Computed values

r2SCAN meta-GGA predicts that monoclinic Ca6Se3O2 (space group C2/m, no. 12) ((001) plane strained biaxially by +0.5%) has a lowest ω_opt(Γ) (< 0 if imaginary) of 61.31 cm-1. PBEsol+U predicts that V2Se3 (space group R-3c) (remark: not the ground state; doubtful) has a near-Fermi-level density of states (DOS, window half-width ≈ 0.2 eV) of 0.851 states/eV per atom. mBEEF predicts that tetragonal Ti3MoGe2 (space group P4/mmm, no. 123) has a volume per atom of 15.6 Å^3/atom. PBEsol+SOC gives cubic CrAu3 (space group Pm-3m, no. 221) a near-Fermi-level density of states (DOS, window half-width ≈ 0.2 eV) of 0.490 states/eV per atom, a maximum spin magnetic moment on a single atom of 3.695 μB and a maximum absolute local orbital moment of 0.038 μB. r2SCAN meta-GGA gives tetragonal SnSi2 (space group I4_1/amd, no. 141) (lattice fixed to that of GeSi2) a near-Fermi-level density of states (DOS, window half-width ≈ 0.2 eV) of 0.024 states/eV per atom. r2SCAN-L predicts that orthorhombic HfZrN (space group Cmmm, no. 65) has a near-Fermi-level density of states (DOS, window half-width ≈ 0.2 eV) of 0.439 states/eV per atom. r2SCAN meta-GGA gives tetragonal Au4Si (space group I-42m, no. 121) a unit cell dimension a of 5.705 Å, a c of 5.537 Å, a theoretical density of 15.04 g/cm³ and a mean nearest-neighbour distance of 2.493 Å. r2SCAN meta-GGA gives tetragonal Cs4TlI4Cl (space group I4, no. 79) (-0.8% [100] uniaxial strain) an E(ε) − E(0) of 0.167 meV atom⁻¹ and a uniaxial stress (tension positive) of -0.124 GPa. r2SCAN meta-GGA predicts that tetragonal Ca4Cd (space group I4/m, no. 87) has a theoretical VBM–CBM gap of 0.00 eV. MACE-MPA-0 (machine-learned potential) gives monoclinic Ba2SmZrO6 (space group C2/m, no. 12) a volume per atom of 16.8 Å^3/atom. r2SCAN+SOC predicts that K2HgBr3Cl (space group Cm) has a formation enthalpy of -1.50 eV per atom. HSE06 hybrid DFT predicts that trigonal LiTlS (space group P3m1, no. 156) (+2.25% [0001]/[1-100] shear strain) has a theoretical Eg^dir of 2.596 eV.